DFT results

1. orthorhombic Ga3SbN2 (space group Cmc2_1): LDA energy of mixing ΔE_mix (reference states: GaN and GaSb, both in space group P63mc) 284.2 meV/atom